DFT results

[r²SCAN] monoclinic Ta2CrFeRu2 (space group C2/m) (remark: doubtful): minimum distance from Ta to its nearest neighbors = 2.834 angstrom, maximum first-shell Ta–neighbour separation r_max = 3.084 angstrom
[HSE06] M'-type YTaO4: minimum distance from Ta to its nearest neighbors = 1.864 angstrom, maximum first-shell Ta–neighbour separation r_max = 2.190 angstrom